Calculated properties

compound  symmetry  theory  ρλ along the worst axis [×10⁻¹⁶ Ω m²]
tetragonal Mg3 Rh4 W1  P4/mmm  r2SCAN  36.9
orthorhombic Ag2 Mg2 Zr3  Cmmm  r2SCAN  32.9